Relaxed structures from a DFT study of V on Re's site at the I2 stacking fault on (0001) in Re (P63/mmc)

They can include metastable forms and reference structures, such as a clean host or a free molecule. Learned potentials proposed many of the starting structures, and made any amorphous part.

A guest at one site (Re143V), relaxed in r2SCAN:
144
Lattice="8.2762 -4.7783 0 0 9.5565 0 -1.3794 -0.7964 26.7764" pbc="T T T"
Re 6.894 -3.983 2.22
Re 2.756 -1.594 2.221
Re 5.515 -1.595 2.237
Re 1.377 0.795 2.241
Re 4.135 0.795 2.22
Re 6.894 0.795 2.222
Re -0.003 3.184 2.221
Re 2.756 3.184 2.22
Re 5.515 3.184 2.237
Re 1.377 5.574 2.237
Re 4.135 5.573 2.222
Re -0.002 7.962 2.22
Re 4.136 -2.389 4.457
Re 6.9 -2.389 4.456
Re -0.001 0 4.457
Re 2.763 0 4.457
Re 5.518 0.004 4.457
Re 1.382 2.393 4.457
Re 4.139 2.389 4.456
Re 6.902 2.39 4.457
Re 0 4.777 4.457
Re 2.762 4.777 4.457
Re 5.521 4.782 4.457
Re 1.381 7.17 4.456
Re 6.897 -3.985 6.703
Re 2.758 -1.592 6.703
Re 5.518 -1.596 6.675
Re 1.378 0.795 6.67
Re 4.134 0.793 6.703
Re 6.895 0.795 6.69
Re 0.001 3.184 6.703
Re 2.754 3.184 6.703
Re 5.513 3.183 6.675
Re 1.377 5.576 6.675
Re 4.136 5.573 6.69
Re -0.002 7.965 6.703
Re 4.15 -2.387 8.908
Re 6.905 -2.391 8.914
Re 0.012 0.007 8.913
Re 2.752 0.007 8.913
Re 5.525 -0.006 8.908
Re 1.382 2.38 8.913
Re 4.135 2.387 8.914
Re 6.891 2.391 8.908
Re 0.008 4.787 8.908
Re 2.757 4.787 8.908
Re 5.516 4.772 8.908
Re 1.382 7.176 8.914
Re 6.885 -3.978 11.148
Re 2.761 -1.606 11.148
Re 4.149 0.8 11.148
Re -0.01 3.194 11.148
Re 2.768 3.193 11.148
Re -0.003 7.952 11.148
Re 5.515 -1.592 11.165
V 1.379 0.796 11.204
Re 6.897 0.796 11.153
Re 5.519 3.186 11.165
Re 1.379 5.573 11.165
Re 4.138 5.575 11.153
Re 5.508 -3.179 13.38
Re 1.38 -0.812 13.394
Re 4.121 -0.786 13.367
Re 6.887 -0.792 13.38
Re -0.013 1.601 13.394
Re 2.772 1.6 13.394
Re 5.527 1.599 13.38
Re 1.38 3.961 13.367
Re 4.148 3.987 13.38
Re 6.915 3.993 13.366
Re 0.001 6.36 13.38
Re 2.757 6.36 13.38
Re 4.138 -2.389 15.618
Re 6.898 -2.393 15.617
Re -0.001 0 15.624
Re 2.753 0 15.627
Re 5.514 -0.005 15.622
Re 1.377 2.385 15.627
Re 4.131 2.385 15.613
Re 6.892 2.389 15.622
Re 0 4.778 15.618
Re 2.753 4.778 15.622
Re 5.515 4.774 15.622
Re 1.377 7.17 15.617
Re 5.519 -3.185 17.845
Re 1.381 -0.795 17.849
Re 6.9 -0.794 17.846
Re 0.002 1.594 17.849
Re 2.761 1.594 17.85
Re 5.519 1.593 17.845
Re 4.139 3.983 17.845
Re 0.001 6.372 17.845
Re 2.762 6.373 17.846
Re 4.142 -0.797 17.851
Re 1.381 3.986 17.851
Re 6.898 3.982 17.851
Re 4.136 -2.39 20.08
Re 6.893 -2.389 20.075
Re -0.002 -0.001 20.082
Re 2.757 -0.001 20.073
Re 5.516 -0.001 20.073
Re 1.377 2.388 20.073
Re 4.138 2.389 20.083
Re 6.895 2.388 20.073
Re -0.002 4.777 20.08
Re 2.757 4.777 20.073
Re 5.516 4.777 20.073
Re 1.377 7.165 20.075
Re 5.521 -3.184 22.31
Re 1.383 -0.796 22.311
Re 4.141 -0.794 22.31
Re 6.899 -0.796 22.31
Re 0.003 1.596 22.311
Re 2.761 1.594 22.31
Re 5.521 1.593 22.31
Re 1.383 3.983 22.31
Re 4.141 3.985 22.31
Re 6.898 3.983 22.31
Re 0.003 6.373 22.31
Re 2.76 6.372 22.31
Re 4.135 -2.391 24.532
Re 6.894 -2.391 24.542
Re -0.003 -0.002 24.531
Re 2.756 -0.002 24.544
Re 5.515 -0.002 24.543
Re 1.377 2.387 24.544
Re 4.135 2.388 24.531
Re 6.894 2.387 24.544
Re -0.003 4.776 24.532
Re 2.756 4.777 24.543
Re 5.514 4.777 24.544
Re 1.376 7.166 24.542
Re 2.763 -3.183 26.772
Re 5.519 -3.183 26.772
Re -1.375 -0.794 26.77
Re 1.381 -0.794 26.77
Re 4.142 -0.796 26.772
Re 0.003 1.593 26.77
Re 2.763 1.595 26.772
Re 5.519 1.595 26.772
Re -1.375 3.984 26.772
Re 1.381 3.985 26.772
Re 4.141 3.982 26.772
Re 0.003 6.371 26.772

A guest at one site (Re143V), relaxed in r2SCAN:
144
Lattice="8.2762 -4.7783 0 0 9.5565 0 -1.3794 -0.7964 26.7764" pbc="T T T"
Re 4.141 -2.388 0.009
Re 0.003 0.002 0.017
Re 4.14 2.39 0.009
Re 0.002 4.781 0.009
Re 6.89 -3.982 2.222
Re 2.754 -1.593 2.222
Re 5.517 -1.593 2.225
Re 1.381 0.797 2.221
Re 4.135 0.792 2.225
Re 6.891 0.796 2.225
Re -0.003 3.181 2.222
Re 2.753 3.185 2.225
Re 5.516 3.185 2.222
Re 1.379 5.575 2.225
Re 4.135 5.57 2.225
Re -0.003 7.957 2.222
Re 4.137 -2.387 4.444
Re 0.002 0.001 4.413
Re 4.142 2.391 4.444
Re 0.002 4.776 4.444
Re 6.898 -2.391 4.471
Re 2.758 0.002 4.472
Re 5.519 0.001 4.462
Re 1.381 2.388 4.472
Re 6.901 2.391 4.472
Re 2.761 4.779 4.462
Re 5.521 4.781 4.472
Re 1.379 7.169 4.471
Re 6.904 -3.988 6.671
Re 2.755 -1.592 6.691
Re 5.51 -1.596 6.687
Re 1.367 0.789 6.672
Re 4.138 0.801 6.686
Re 6.899 0.791 6.686
Re -0.001 3.182 6.691
Re 2.762 3.183 6.686
Re 5.517 3.185 6.69
Re 1.373 5.57 6.687
Re 4.135 5.579 6.686
Re -0.002 7.973 6.671
Re 4.142 -2.388 8.915
Re 6.901 -2.393 8.904
Re 2.757 0.003 8.905
Re 5.521 0.002 8.907
Re 1.381 2.386 8.905
Re 4.141 2.391 8.916
Re 6.905 2.396 8.903
Re 0.003 4.781 8.915
Re 2.762 4.78 8.907
Re 5.528 4.782 8.903
Re 1.378 7.173 8.904
V 0.006 0.004 8.976
Re 2.745 -1.585 11.148
Re 0 3.17 11.148
Re 5.531 3.193 11.148
Re 6.885 -3.975 11.183
Re 5.511 -1.592 11.154
Re 1.391 0.803 11.182
Re 4.143 0.801 11.154
Re 6.898 0.79 11.154
Re 2.765 3.188 11.154
Re 1.377 5.569 11.154
Re 4.133 5.579 11.154
Re 0 7.95 11.183
Re 5.519 -3.186 13.373
Re 1.382 -0.798 13.393
Re 4.138 -0.798 13.374
Re 6.9 -0.795 13.369
Re 0 1.596 13.393
Re 2.758 1.592 13.367
Re 5.516 1.595 13.374
Re 1.378 3.983 13.374
Re 4.139 3.98 13.374
Re 6.895 3.981 13.386
Re 0.001 6.372 13.373
Re 2.761 6.373 13.369
Re 4.135 -2.391 15.629
Re 6.893 -2.388 15.629
Re -0.003 -0.002 15.632
Re 2.758 0 15.628
Re 5.516 -0.002 15.628
Re 1.379 2.388 15.628
Re 4.134 2.387 15.628
Re 6.894 2.388 15.627
Re -0.003 4.777 15.629
Re 2.756 4.778 15.628
Re 5.515 4.777 15.627
Re 1.378 7.164 15.629
Re 5.52 -3.185 17.841
Re 1.381 -0.795 17.841
Re 4.141 -0.796 17.84
Re 0.002 1.594 17.841
Re 5.518 1.594 17.839
Re 1.381 3.984 17.84
Re 4.14 3.982 17.839
Re 0.002 6.373 17.841
Re 6.899 -0.794 17.852
Re 2.76 1.593 17.853
Re 6.899 3.983 17.854
Re 2.762 6.372 17.852
Re 4.138 -2.39 20.081
Re 6.895 -2.392 20.08
Re 0 0 20.08
Re 2.757 -0.003 20.08
Re 5.514 0 20.08
Re 1.375 2.389 20.08
Re 4.138 2.389 20.08
Re 6.894 2.386 20.08
Re -0.001 4.778 20.081
Re 2.757 4.775 20.08
Re 5.514 4.778 20.08
Re 1.376 7.167 20.08
Re 5.52 -3.185 22.314
Re 1.382 -0.795 22.316
Re 4.141 -0.796 22.313
Re 6.899 -0.795 22.297
Re 0.003 1.594 22.316
Re 2.761 1.594 22.296
Re 5.52 1.594 22.315
Re 1.381 3.984 22.313
Re 4.14 3.983 22.315
Re 6.899 3.983 22.295
Re 0.002 6.373 22.314
Re 2.761 6.373 22.297
Re 4.133 -2.393 24.541
Re 6.894 -2.389 24.541
Re -0.005 -0.003 24.539
Re 2.756 0.001 24.54
Re 5.516 -0.004 24.54
Re 1.378 2.387 24.54
Re 4.132 2.386 24.541
Re 6.893 2.389 24.538
Re -0.006 4.775 24.541
Re 2.755 4.779 24.54
Re 5.516 4.775 24.538
Re 1.378 7.164 24.541
Re 5.521 -3.183 26.763
Re 1.383 -0.796 26.762
Re 4.141 -0.795 26.766
Re 0.002 1.595 26.762
Re 5.519 1.595 26.762
Re 1.382 3.983 26.766
Re 4.14 3.982 26.762
Re 0.004 6.373 26.763

A guest at one site (Re143V), relaxed in r2SCAN:
144
Lattice="8.2762 -4.7783 0 0 9.5565 0 -1.3794 -0.7964 26.7764" pbc="T T T"
Re 6.894 -3.986 2.235
Re 2.757 -1.593 2.234
Re 5.517 -1.596 2.224
Re 1.376 0.794 2.201
Re 4.135 0.792 2.234
Re 6.894 0.794 2.229
Re 0 3.184 2.234
Re 2.754 3.185 2.234
Re 5.512 3.182 2.223
Re 1.376 5.576 2.224
Re 4.135 5.573 2.229
Re -0.005 7.963 2.235
Re 0.005 0.003 4.437
Re 2.757 0.004 4.437
Re 1.382 2.386 4.437
Re 4.146 -2.389 4.455
Re 6.907 -2.394 4.464
Re 5.523 -0.005 4.455
Re 4.132 2.385 4.463
Re 6.891 2.389 4.454
Re 0.004 4.785 4.455
Re 2.757 4.785 4.455
Re 5.515 4.773 4.454
Re 1.38 7.178 4.464
Re 6.895 -3.985 6.689
Re 2.757 -1.591 6.69
Re 5.515 -1.594 6.692
V 1.37 0.791 6.659
Re 4.131 0.793 6.69
Re 6.894 0.795 6.689
Re 0.001 3.183 6.69
Re 2.752 3.182 6.69
Re 5.514 3.184 6.693
Re 1.377 5.573 6.692
Re 4.135 5.573 6.689
Re -0.004 7.964 6.689
Re 4.143 -2.386 8.909
Re 6.905 -2.391 8.905
Re 0.015 0.008 8.924
Re 2.751 0.008 8.927
Re 5.521 -0.001 8.909
Re 1.383 2.378 8.927
Re 4.135 2.388 8.907
Re 6.896 2.392 8.909
Re 0.005 4.781 8.909
Re 2.759 4.782 8.909
Re 5.519 4.777 8.909
Re 1.381 7.175 8.905
Re 6.899 -3.984 11.15
Re 2.759 -1.59 11.15
Re 0.003 3.184 11.15
Re 0 7.967 11.15
Re 5.521 -1.595 11.16
Re 1.379 0.796 11.19
Re 4.136 0.795 11.15
Re 6.897 0.796 11.156
Re 2.756 3.184 11.15
Re 5.514 3.184 11.159
Re 1.379 5.579 11.16
Re 4.138 5.575 11.156
Re 5.518 -3.186 13.379
Re 1.38 -0.8 13.381
Re 4.14 -0.797 13.378
Re 6.898 -0.795 13.378
Re -0.002 1.595 13.381
Re 2.762 1.595 13.382
Re 5.518 1.592 13.378
Re 1.38 3.984 13.378
Re 4.138 3.983 13.378
Re 6.897 3.982 13.378
Re 0 6.371 13.379
Re 2.761 6.371 13.378
Re 4.135 -2.391 15.628
Re 6.893 -2.389 15.629
Re -0.002 -0.001 15.628
Re 2.756 -0.001 15.626
Re 5.515 -0.001 15.626
Re 1.377 2.388 15.626
Re 4.138 2.389 15.631
Re 6.895 2.388 15.625
Re -0.003 4.777 15.628
Re 2.756 4.777 15.626
Re 5.516 4.777 15.625
Re 1.378 7.164 15.629
Re 5.52 -3.184 17.844
Re 1.382 -0.795 17.846
Re 4.141 -0.795 17.845
Re 6.9 -0.795 17.846
Re 0.002 1.594 17.846
Re 2.761 1.594 17.845
Re 5.52 1.594 17.845
Re 1.382 3.983 17.845
Re 4.14 3.984 17.845
Re 6.899 3.983 17.846
Re 0.002 6.373 17.844
Re 2.761 6.373 17.846
Re 4.137 -2.39 20.078
Re 6.896 -2.39 20.082
Re -0.002 -0.001 20.077
Re 2.758 -0.001 20.083
Re 5.516 -0.002 20.082
Re 1.378 2.389 20.083
Re 4.137 2.388 20.077
Re 6.895 2.388 20.083
Re -0.001 4.778 20.078
Re 2.757 4.778 20.082
Re 5.516 4.777 20.083
Re 1.378 7.167 20.082
Re 5.52 -3.184 22.309
Re 1.382 -0.794 22.305
Re 4.142 -0.795 22.308
Re 6.901 -0.795 22.308
Re 0.003 1.594 22.305
Re 2.762 1.595 22.307
Re 5.519 1.595 22.307
Re 1.382 3.984 22.308
Re 4.141 3.983 22.307
Re 6.9 3.984 22.304
Re 0.003 6.372 22.309
Re 2.762 6.374 22.308
Re 4.135 -2.391 24.548
Re 6.893 -2.391 24.54
Re -0.003 -0.002 24.549
Re 2.756 -0.001 24.539
Re 5.515 -0.002 24.54
Re 1.378 2.387 24.539
Re 4.136 2.388 24.547
Re 6.895 2.387 24.539
Re -0.003 4.776 24.548
Re 2.756 4.777 24.54
Re 5.514 4.777 24.539
Re 1.376 7.165 24.54
Re 2.761 -3.185 26.77
Re 5.521 -3.184 26.767
Re -1.378 -0.796 26.768
Re 1.384 -0.795 26.769
Re 4.141 -0.794 26.769
Re 0.003 1.597 26.769
Re 2.761 1.594 26.767
Re 5.521 1.594 26.768
Re -1.378 3.983 26.77
Re 1.383 3.984 26.769
Re 4.141 3.984 26.768
Re 0.003 6.374 26.767

A guest at one site (Re143V), relaxed in r2SCAN:
144
Lattice="8.2762 -4.7783 0 0 9.5565 0 -1.3794 -0.7964 26.7764" pbc="T T T"
Re 6.909 -2.393 0.001
Re 4.133 2.386 -0.001
Re 1.382 7.18 0.001
Re 6.894 -3.987 2.229
Re 2.756 -1.589 2.23
Re 5.515 -1.594 2.224
V 1.367 0.789 2.204
Re 4.13 0.791 2.229
Re 6.894 0.794 2.229
Re 0.002 3.181 2.23
Re 2.75 3.181 2.229
Re 5.513 3.183 2.224
Re 1.377 5.573 2.224
Re 4.134 5.573 2.229
Re -0.006 7.964 2.229
Re 4.144 -2.387 4.457
Re 6.903 -2.392 4.451
Re 0.01 0.006 4.472
Re 2.752 0.007 4.473
Re 5.521 -0.005 4.456
Re 1.382 2.379 4.473
Re 4.135 2.387 4.453
Re 6.892 2.39 4.457
Re 0.005 4.782 4.457
Re 2.756 4.784 4.456
Re 5.516 4.773 4.457
Re 1.38 7.174 4.451
Re 6.895 -3.986 6.678
Re 2.758 -1.592 6.679
Re 5.519 -1.596 6.696
Re 1.376 0.795 6.726
Re 4.134 0.792 6.679
Re 6.895 0.795 6.686
Re 0 3.184 6.679
Re 2.753 3.184 6.679
Re 5.511 3.182 6.697
Re 1.377 5.577 6.696
Re 4.136 5.573 6.686
Re -0.004 7.965 6.678
Re 4.139 -2.389 8.909
Re 6.901 -2.389 8.911
Re -0.001 0 8.911
Re 2.764 0 8.912
Re 5.519 0.003 8.909
Re 1.382 2.394 8.912
Re 4.139 2.39 8.911
Re 6.901 2.39 8.909
Re 0.001 4.779 8.909
Re 2.762 4.779 8.909
Re 5.52 4.781 8.909
Re 1.382 7.171 8.911
Re 5.517 -1.593 11.149
Re 1.379 0.796 11.146
Re 5.517 3.185 11.15
Re 1.379 5.574 11.149
Re 6.896 -3.982 11.162
Re 2.758 -1.594 11.163
Re 4.138 0.797 11.162
Re 6.896 0.796 11.159
Re -0.002 3.186 11.163
Re 2.759 3.185 11.162
Re 4.137 5.575 11.159
Re -0.001 7.963 11.162
Re 5.518 -3.184 13.377
Re 1.38 -0.795 13.379
Re 4.14 -0.796 13.377
Re 6.897 -0.797 13.378
Re 0.001 1.593 13.379
Re 2.76 1.593 13.379
Re 5.519 1.594 13.377
Re 1.38 3.983 13.377
Re 4.14 3.982 13.377
Re 6.896 3.982 13.379
Re 0.002 6.37 13.377
Re 2.759 6.371 13.378
Re 4.136 -2.39 15.627
Re 6.895 -2.391 15.628
Re -0.002 -0.001 15.627
Re 2.757 -0.002 15.629
Re 5.516 -0.001 15.627
Re 1.377 2.389 15.629
Re 4.136 2.388 15.626
Re 6.895 2.387 15.628
Re -0.002 4.777 15.627
Re 2.757 4.777 15.627
Re 5.515 4.778 15.628
Re 1.377 7.167 15.628
Re 5.52 -3.184 17.846
Re 1.382 -0.794 17.842
Re 4.141 -0.795 17.845
Re 6.9 -0.795 17.844
Re 0.004 1.594 17.842
Re 2.762 1.594 17.844
Re 5.52 1.594 17.844
Re 1.382 3.984 17.845
Re 4.14 3.983 17.844
Re 6.899 3.983 17.841
Re 0.003 6.372 17.846
Re 2.761 6.373 17.844
Re 4.136 -2.39 20.084
Re 6.895 -2.39 20.08
Re -0.001 -0.001 20.087
Re 2.758 0 20.079
Re 5.517 -0.001 20.081
Re 1.379 2.388 20.079
Re 4.137 2.389 20.084
Re 6.896 2.388 20.079
Re -0.002 4.777 20.084
Re 2.758 4.778 20.081
Re 5.516 4.778 20.079
Re 1.377 7.166 20.08
Re 5.521 -3.184 22.304
Re 1.384 -0.795 22.306
Re 4.141 -0.794 22.306
Re 6.9 -0.795 22.308
Re 0.004 1.596 22.306
Re 2.762 1.595 22.305
Re 5.521 1.594 22.307
Re 1.383 3.984 22.306
Re 4.141 3.984 22.307
Re 6.898 3.983 22.307
Re 0.003 6.373 22.304
Re 2.762 6.373 22.308
Re 4.138 -2.392 24.542
Re 6.896 -2.391 24.548
Re -0.002 -0.001 24.521
Re 2.756 -0.004 24.549
Re 5.515 -0.002 24.543
Re 1.375 2.388 24.549
Re 4.133 2.386 24.542
Re 6.892 2.389 24.549
Re -0.003 4.78 24.542
Re 2.756 4.777 24.543
Re 5.515 4.775 24.549
Re 1.378 7.168 24.548
Re 1.38 -0.791 26.75
Re 0.005 1.591 26.75
Re 2.767 -3.184 26.769
Re -1.374 -0.793 26.75
Re 4.145 -0.8 26.77
Re 5.514 1.594 26.769
Re -1.374 3.988 26.769
Re 1.38 3.99 26.77
Re 4.137 3.979 26.769

A guest at one site (Re143V), relaxed in r2SCAN:
144
Lattice="8.2762 -4.7783 0 0 9.5565 0 -1.3794 -0.7964 26.7764" pbc="T T T"
Re 4.141 -2.388 -0.003
V 0.012 0.007 0.013
Re 0.003 4.78 -0.003
Re 6.896 -3.987 2.248
Re 2.747 -1.589 2.22
Re 5.51 -1.595 2.228
Re 1.374 0.793 2.247
Re 4.139 0.799 2.228
Re 6.896 0.789 2.227
Re -0.003 3.174 2.22
Re 2.762 3.185 2.228
Re 5.522 3.188 2.222
Re 1.374 5.569 2.228
Re 4.132 5.578 2.227
Re -0.005 7.966 2.248
Re 6.898 -2.39 4.449
Re 2.76 0.003 4.448
Re 1.383 2.389 4.448
Re 6.9 2.389 4.448
Re 5.519 4.781 4.448
Re 1.379 7.169 4.449
Re 4.137 -2.387 4.454
Re 0.001 0.001 4.474
Re 5.519 0 4.454
Re 4.142 2.391 4.454
Re 0.001 4.776 4.454
Re 2.76 4.779 4.454
Re 6.893 -3.983 6.692
Re 2.756 -1.594 6.695
Re 5.515 -1.594 6.69
Re 1.378 0.795 6.691
Re 4.136 0.795 6.692
Re 6.894 0.795 6.691
Re -0.003 3.184 6.695
Re 2.756 3.184 6.692
Re 5.514 3.184 6.694
Re 1.377 5.573 6.69
Re 4.136 5.573 6.691
Re -0.003 7.961 6.692
Re 4.141 -2.388 8.906
Re 6.899 -2.387 8.908
Re 0.002 0.001 8.903
Re 2.761 0.001 8.909
Re 5.52 0.001 8.907
Re 1.381 2.391 8.909
Re 4.14 2.39 8.906
Re 6.898 2.391 8.908
Re 0.002 4.78 8.906
Re 2.761 4.78 8.907
Re 5.519 4.779 8.908
Re 1.382 7.169 8.908
Re 6.896 -3.982 11.16
Re 2.758 -1.593 11.157
Re 5.517 -1.594 11.159
Re 1.379 0.796 11.161
Re 4.138 0.795 11.158
Re 6.896 0.797 11.159
Re 0 3.185 11.157
Re 2.757 3.186 11.158
Re 5.515 3.184 11.157
Re 1.378 5.575 11.159
Re 4.138 5.574 11.159
Re 0 7.963 11.16
Re 5.519 -3.186 13.381
Re 1.38 -0.796 13.381
Re 4.139 -0.797 13.379
Re 6.897 -0.796 13.373
Re 0.001 1.593 13.381
Re 2.759 1.593 13.374
Re 5.518 1.593 13.38
Re 1.379 3.983 13.379
Re 4.138 3.982 13.38
Re 6.897 3.982 13.372
Re 0 6.372 13.381
Re 2.759 6.371 13.373
Re 4.135 -2.392 15.627
Re 6.894 -2.39 15.627
Re -0.004 -0.002 15.624
Re 2.756 -0.001 15.626
Re 5.516 -0.002 15.627
Re 1.378 2.387 15.626
Re 4.134 2.387 15.626
Re 6.894 2.389 15.624
Re -0.004 4.776 15.627
Re 2.756 4.778 15.627
Re 5.516 4.776 15.624
Re 1.378 7.165 15.627
Re 5.521 -3.183 17.841
Re 1.382 -0.796 17.841
Re 4.14 -0.795 17.843
Re 0.002 1.595 17.841
Re 5.519 1.594 17.84
Re 1.381 3.983 17.843
Re 4.14 3.982 17.84
Re 0.004 6.373 17.841
Re 6.899 -0.794 17.854
Re 2.76 1.594 17.853
Re 6.899 3.983 17.86
Re 2.761 6.372 17.854
Re 4.138 -2.389 20.08
Re 6.895 -2.392 20.077
Re 0.002 0.001 20.077
Re 2.757 -0.003 20.079
Re 5.514 0 20.079
Re 1.376 2.389 20.079
Re 4.137 2.389 20.077
Re 6.895 2.385 20.077
Re 0 4.778 20.08
Re 2.757 4.776 20.079
Re 5.513 4.778 20.077
Re 1.375 7.167 20.077
Re 5.52 -3.186 22.319
Re 1.381 -0.793 22.32
Re 4.141 -0.795 22.313
Re 6.899 -0.798 22.301
Re 0.004 1.592 22.32
Re 2.764 1.596 22.301
Re 5.523 1.594 22.32
Re 1.382 3.984 22.313
Re 4.142 3.986 22.32
Re 6.899 3.983 22.274
Re 0.001 6.373 22.319
Re 2.759 6.374 22.301
Re 4.13 -2.392 24.54
Re 6.895 -2.398 24.547
Re -0.009 -0.005 24.524
Re 2.759 0.004 24.54
Re 5.518 -0.007 24.541
Re 1.383 2.388 24.54
Re 4.14 2.39 24.544
Re 6.892 2.396 24.523
Re -0.007 4.773 24.54
Re 2.753 4.782 24.541
Re 5.521 4.771 24.523
Re 1.371 7.17 24.547
Re 5.521 -3.19 26.767
Re 1.382 -0.791 26.767
Re 4.142 -0.795 26.768
Re 0.005 1.592 26.767
Re 2.763 1.595 26.774
Re 5.527 1.598 26.767
Re 1.382 3.985 26.768
Re 4.147 3.987 26.767
Re -0.002 6.376 26.767
